Computed values

DFT (LDA) gives a two-dimensional structure of ScOBr in Pmmn, orthorhombic (3 layers) a mean electron mass of 1.00 electron masses.
DFT-r2SCAN predicts that GaInPbO4 in Imma, orthorhombic has a mean electron mass of 0.75 electron masses.
DFT-PBEsol predicts that ZrLi2Na2SO3 in Cm, monoclinic (remark: doubtful) has a mean electron mass of 1.44 electron masses.
DFT-PBEsol gives Cu2AgInP2O8 in C2/m a mean electron mass of 0.56 electron masses.
r2SCAN+rVV10 predicts that AlRuNbMg in F-43m, cubic has a mean electron mass of 0.32 electron masses.
r2SCAN+D3(BJ)+SOC predicts that a two-dimensional structure of HgTeCl in P-1, triclinic (3 layers) has a mean electron mass of 0.22 electron masses.
TM predicts that SrRa2Po3 in P-3m1, trigonal has a mean electron mass of 0.35 electron masses.
DFT-r2SCAN gives CdZn4SeTe4 in R3m a mean electron mass of 0.13 electron masses.
DFT (LDA) predicts that PtSn2S6 in R-3, rhombohedral has a mean electron mass of 1.02 electron masses.
DFT-PBEsol predicts that Hg2NaKBr6 in R-3, rhombohedral has a mean electron mass of 0.47 electron masses.
HSE06+D3 predicts that Bi2ScSbSe6 in Cm, monoclinic has a mean electron mass of 0.27 electron masses.
MS0 gives In2Ga7BN10 in P1 a mean electron mass of 0.14 electron masses.
DFT-r2SCAN predicts that Tl3Cs2Br5 in C2/m, monoclinic has a mean electron mass of 0.87 electron masses.
rVV10 gives Sr5BaS3I6 in Cm, monoclinic (remark: doubtful) a mean electron mass of 0.86 electron masses.
rVV10 predicts that CuC4N2H4Cl2 in C2/m, monoclinic (remark: doubtful) has a mean electron mass of 2.57 electron masses.
DFT-PBEsol gives ZnCd2MgSe4 in P3m1, trigonal a mean electron mass of 0.10 electron masses.
WC gives Rb3AsS4 in I-43m a mean electron mass of 0.66 electron masses.
DFT-PBEsol gives PdRbCsH2 in Cmcm, orthorhombic a mean electron mass of 0.35 electron masses.
DFT-r2SCAN predicts that AgLaOSe in P4/nmm, tetragonal has a mean electron mass of 0.29 electron masses.
rVV10 predicts that AlMnSi in I4mm, tetragonal (remark: doubtful) has a mean electron mass of 1.00 electron masses.
LAK gives Ge2TiSiO8 in Pmmm a mean electron mass of 1.03 electron masses.
DFT (LDA) gives CaLaAgSe3 in P21/m a mean electron mass of 0.44 electron masses.
DFT-PBEsol predicts that Mg2RbCsP2 in P4mm, tetragonal has a mean electron mass of 0.40 electron masses.
vdW-DF-C09 gives Bi4SeS3Cl4 in Pm, monoclinic a mean electron mass of 0.40 electron masses.
TPSS gives a two-dimensional structure of BiSeBr in P3m1, trigonal (1 layer) a mean electron mass of 0.22 electron masses.
DFT-r2SCAN predicts that BeNaAgSnSe4 in I-4 has a mean electron mass of 0.17 electron masses.
rSCAN predicts that a two-dimensional structure of Ge2STe in Pmc21, orthorhombic (1 layer) (remark: doubtful) has a mean electron mass of 0.60 electron masses.
DFT-PBEsol predicts that HgMgO2 in C2/c, monoclinic has a mean electron mass of 0.48 electron masses.
DFT-r2SCAN gives In3AlPt4Ta4 in P-43m, cubic a mean electron mass of 0.24 electron masses.
r2SCAN+D3(BJ) gives Al3PAsSb in C2221 (remark: doubtful) a mean electron mass of 0.31 electron masses.
DFT-r2SCAN predicts that ZrMgK2Se3S in Pm, monoclinic has a mean electron mass of 0.61 electron masses.
optPBE-vdW predicts that Pb3Se2Br2 in P-1, triclinic has a mean electron mass of 0.28 electron masses.